DFT results

compound  symmetry  system  theory  remark  result
AgCu2SbTe4  #121  -  DFT (r2SCAN)  -  average DOS within approximately ±0.2 eV of the Fermi level 0.167 states/eV per atom; VRH shear modulus G 18.03 GPa; E_VRH 48.26 GPa; elastic tensor component C11 64.45 GPa; elastic tensor component C12 42.91 GPa; elastic tensor component C13 41.89 GPa
InTa3Bi5 intermetallic  #191  -2% (10-10) biaxial strain  rev-vdW-DF2  -  average DOS within approximately ±0.2 eV of the Fermi level 0.533 states/eV per atom
RhAgCu5Al intermetallic  #25  shear strain of +1.12% between the [010] and [001] directions  DFT (r2SCAN)  -  average DOS within approximately ±0.2 eV of the Fermi level 0.378 states/eV per atom; ΔE vs. the undeformed cell 0.251 meV/atom; τ 0.560 GPa
inverse perovskite Sc3InN  -  at p = 6 GPa  DFT (LDA)  -  average DOS within approximately ±0.2 eV of the Fermi level 0.449 states/eV per atom
ScFeC2  P4/nmm  -  DFT (r2SCAN)  -  average DOS within approximately ±0.2 eV of the Fermi level 0.405 states/eV per atom; degree of spin polarisation around EF -23.37 %; maximum site-projected spin moment 2.083 Bohr magnetons
V3PdCu intermetallic  #107  -3% (001) biaxial strain  MS1  -  average DOS within approximately ±0.2 eV of the Fermi level 0.861 states/eV per atom
MnCo4Pt intermetallic  #10  -  DFT (PBEsol)  -  average DOS within approximately ±0.2 eV of the Fermi level 0.961 states/eV per atom; degree of spin polarisation around EF -44.91 %; maximum site-projected spin moment 2.827 Bohr magnetons
Ga2In2As3Sb  #156  -  DFT (PBEsol)  -  average DOS within approximately ±0.2 eV of the Fermi level 0.033 states/eV per atom; VRH shear modulus G 29.28 GPa; E_VRH 74.92 GPa; elastic tensor component C11 97.60 GPa; elastic tensor component C12 40.50 GPa; elastic tensor component C13 28.55 GPa
HfTaNbN3 (hafnium tantalum niobium nitride)  #156  lattice parameters set to TiTaNbN3 values  DFT (PBEsol)  -  average DOS within approximately ±0.2 eV of the Fermi level 0.365 states/eV per atom
RuCo intermetallic  #51  lattice parameters set to RuIr values  LAK  -  average DOS within approximately ±0.2 eV of the Fermi level 1.096 states/eV per atom; Fermi-surface average of vF 2.845 10⁵ m/s; degree of spin polarisation around EF -22.39 %; maximum site-projected spin moment 2.203 Bohr magnetons
Au5CoNi2  I4/mmm  -  DFT (PBEsol)  doubtful  average DOS within approximately ±0.2 eV of the Fermi level 1.152 states/eV per atom
PuOs2Ge2 (plutonium osmium germanide)  #139  -  DFT (r2SCAN)  -  average DOS within approximately ±0.2 eV of the Fermi level 0.747 states/eV per atom; degree of spin polarisation around EF 21.03 %; maximum site-projected spin moment 5.048 Bohr magnetons
SrIrNi  Imma  +1.6% uniaxial strain along [100]  DFT (LDA)  -  average DOS within approximately ±0.2 eV of the Fermi level 0.785 states/eV per atom
Hg2SnSiAs4  #121  -  hybrid DFT (HSE06)  -  average DOS within approximately ±0.2 eV of the Fermi level 0.021 states/eV per atom
PdPtCu2O4  P2/m  -3% uniaxial strain along [001]  optB88-vdW  -  average DOS within approximately ±0.2 eV of the Fermi level 0.647 states/eV per atom
ZrIr7 intermetallic  #225  uniaxial [110] strain of -1%  DFT (PBEsol)  -  average DOS within approximately ±0.2 eV of the Fermi level 0.727 states/eV per atom; ΔE vs. the undeformed cell 2.541 meV/atom; axial stress under uniaxial loading (tensile positive) -5.613 GPa
CaPdSb (calcium palladium antimonide)  #194  -  PBEsol+SOC  -  average DOS within approximately ±0.2 eV of the Fermi level 0.867 states/eV per atom
RuW3C2N2  #156  -  OFR2  -  average DOS within approximately ±0.2 eV of the Fermi level 0.488 states/eV per atom
MoTiSe2Te2  #156  at p = 1.5 GPa  DFT (LDA)  -  average DOS within approximately ±0.2 eV of the Fermi level 0.446 states/eV per atom
LuPt5 intermetallic  #191  -  revTPSS  -  average DOS within approximately ±0.2 eV of the Fermi level 0.774 states/eV per atom
TiPtAl2 intermetallic  #123  -  mBEEF  -  average DOS within approximately ±0.2 eV of the Fermi level 0.342 states/eV per atom; Fermi-surface average of vF 4.441 10⁵ m/s
Pd3FePt4 intermetallic  #123  -  DFT (LDA)  -  average DOS within approximately ±0.2 eV of the Fermi level 1.425 states/eV per atom; degree of spin polarisation around EF 4.70 %; maximum site-projected spin moment 2.671 Bohr magnetons
NiAs-type ScTe  P63/mmc  -  LAK  -  average DOS within approximately ±0.2 eV of the Fermi level 0.820 states/eV per atom
TiNbN2 (titanium niobium nitride)  #123  -0.8% (001) biaxial strain  DFT (r2SCAN)  -  average DOS within approximately ±0.2 eV of the Fermi level 0.456 states/eV per atom; Fermi-surface average of vF 7.947 10⁵ m/s; average in-plane normal stress (+ tensile, − compressive) -5.633 GPa
LaAuSbBi  Pmm2  -1% uniaxial strain along [001]  DFT (r2SCAN)  -  average DOS within approximately ±0.2 eV of the Fermi level 0.332 states/eV per atom; ΔE vs. the undeformed cell 0.293 meV/atom; axial stress under uniaxial loading (tensile positive) -0.332 GPa
AlMo3 intermetallic  #225  -  DFT (PBEsol)  -  average DOS within approximately ±0.2 eV of the Fermi level 0.818 states/eV per atom; Fermi-surface average of vF 4.505 10⁵ m/s; VRH shear modulus G 63.17 GPa; E_VRH 173.8 GPa; elastic tensor component C11 274.1 GPa; elastic tensor component C12 210.9 GPa
Co4PtRh3  R3m  -  DFT (r2SCAN)  -  average DOS within approximately ±0.2 eV of the Fermi level 1.086 states/eV per atom; degree of spin polarisation around EF -43.71 %; maximum site-projected spin moment 2.126 Bohr magnetons
Pd4AuIn  C2/m  -1.6% biaxial strain in the (001) plane  DFT (PBEsol)  -  average DOS within approximately ±0.2 eV of the Fermi level 0.461 states/eV per atom; ΔE vs. the undeformed cell 5.200 meV/atom; average in-plane normal stress (+ tensile, − compressive) -3.310 GPa
YAg2Pb2 intermetallic  #139  -  DFT (LDA)  -  average DOS within approximately ±0.2 eV of the Fermi level 0.374 states/eV per atom
Pt2Cu3 intermetallic  #166  -  rVV10  -  average DOS within approximately ±0.2 eV of the Fermi level 0.494 states/eV per atom
Nb3W2 intermetallic  #12  -  DFT (LDA)  -  average DOS within approximately ±0.2 eV of the Fermi level 0.750 states/eV per atom
Ti3NbC2N2  #160  -4.5% strain along the [11-20] axis, no transverse cell relaxation  DFT (r2SCAN)  -  average DOS within approximately ±0.2 eV of the Fermi level 0.343 states/eV per atom; ΔE vs. the undeformed cell 37.75 meV/atom; axial stress under uniaxial loading (tensile positive) -27.87 GPa